According to DFT (PBEsol), La₂YLuO₄Te₂ (space group Amm2) has a mean electron mass of 4.26 electron masses.
At the DFT (PBEsol) level, ordered ZrPtSn₀.₂₅Ge₀.₂₅Si₀.₅ (space group Pm) (remark: doubtful) shows a mean electron mass of 1.06 electron masses.
According to HISS, Cs2GeCl5Br (space group I4mm) has a mean electron mass of 0.65 electron masses.
At the rVV10 level, a 2D sheet of Ga₂SnI₆ (space group R3) (1 layer) (remark: doubtful) shows a mean electron mass of 0.56 electron masses.